Formula  Space group  Case  Method  Remark  Result
TiCl4(g) + 2 Si3H8(g) → TiSi2(s) + 2 SiCl2(g) + 4 H2(g) + 2 SiH4(g)  -  -  RPBE//rev-vdW-DF2  this method missed its lab check, putting depositions too far uphill  electronic reaction energy ΔEr 2.53 eV; Gibbs reaction energy at 200 °C, all gases at 1 bar each -0.34 eV; Gibbs reaction energy at 300 °C, all gases at 1 bar each -0.87 eV; Gibbs reaction energy at 400 °C, all gases at 1 bar each -1.40 eV
Mo/o-Hf0.5Zr0.5O2/Mo stack in short circuit ((001)-oriented Pca2_1 film, (110)-oriented metal)  -  8 cation planes thick, ordered alloy, bcc Mo strained to fit the film, abrupt single-domain model, polarization counted from cubic fluorite, with 1/2 O removed and 1/2 N added for each outermost cation at its top interface, polarized away from the top interface  TASK on r2SCAN+rVV10 geometries  not checked against measurements  out-of-plane internal field E_int in the film (positive if parallel to the polarization) 0.5 MV/cm
a-InGaZnO (In:Ga:Zn = 3:1:1)  -  In atom (bonded to 4 O; to 5 O without the defect; 2.86 Å from the defect) at an O vacancy holding one H (charge +1; as H on metal; the missing O was bonded to 2 In, 1 Ga and 1 Zn; nearest metals Ga at 1.8 Å, Zn at 2.3 Å, In at 2.6 Å, In at 2.9 Å and In at 3.1 Å)  HSE06 on r2SCAN geometries  such values missed their lab check, which had only other elements; a learned potential made the glass  C_Q (e²qQ/h) of ¹¹⁵In -366 MHz
monoclinic hafnium oxide  P2_1/c, #14  Ta_Hf–Zr_Hf pair, charge -1, spin 1, about C1 symmetry, nucleus: Hf with 7 O at 2.04 to 2.26 Å, 3.4 Å from the atom with the most spin  HSE06 hybrid DFT  hardly checked against measurements for such a metal; the isotropic part lacks core polarization  smallest-magnitude principal value of the ¹⁷⁷Hf hyperfine tensor 6.17 MHz; hafnium-177 hyperfine interaction tensor eigenvalue with the middle absolute value 6.50 MHz; largest-magnitude principal value of the ¹⁷⁷Hf hyperfine tensor 6.63 MHz